Q: What does PET-MAD-S 1.6 (machine-learned potential) give for rhombohedral Mg2Se2Te3Zn3 in R3m?
A: The bulk modulus B0 is 46 GPa.

Task: estimate the GGA-PBEsol result for orthorhombic LuMoN3 in Cmcm.
Answer: bulk modulus B0 161 GPa